At the r2SCAN level, vacancy-mediated vanadium diffusion in AlRh [Pm$\bar{3}$m] (on Al's site, paired with a vacancy of Al) shows a Bader charge of V (in the lowest state) of 1.13 e, a magnetic moment of V (in the lowest state) of 1.80 μB, a relaxation volume (in the lowest state) of -4.1 Å³, a shortest V-Rh distance (in the lowest state) of 2.58 Å and a shortest V-Al distance (in the lowest state) of 2.94 Å.